DFT results

1. AuSn5P4 [I4/mmm]: HSE06 (remark: doubtful: it includes the strain energy of another functional's geometry) ΔHf 0.03 eV per atom
2. Co4ZnAl5 [P4/mmm]: r2SCAN density of states within about 0.2 eV of the Fermi energy 0.463 states/eV per atom
3. TaPt8 [I4/mmm]: EAM (force field) compression modulus 247 GPa
4. YNi2In [P63/mmc], neutral antisite Ni on the In sublattice (Ni_In), 32-atom supercell: r2SCAN average outward displacement of the defect's nearest neighbors -0.153 Å, largest displacement magnitude among host-lattice atoms 0.161 Å
5. CaPd2GeSi [I4mm], Al substituting for Si, 1 in 5: r2SCAN ΔE_sub 0.07 eV
6. Zn2SnSiN4 [Pmn21]: r2SCAN strong-absorption onset (α = 10 μm⁻¹) 3.638 eV, reflectance at 589 nm 18.76 %, n at 589 nm 2.520, imaginary refractive index (589 nm) 0.134, n at 193 nm 2.710, imaginary refractive index (193 nm) 1.031
7. CsGaH4 [Pnma], (100) surface, 14.8 Å film: r2SCAN+rVV10+SOC (remark: doubtful: it includes the strain energy of another functional's geometry) surface energy γ 0.22 J/m²
8. Zr2ZnAl(010) [Amm2], 5.0 Å thick film: HSE06 workfunction 3.28 eV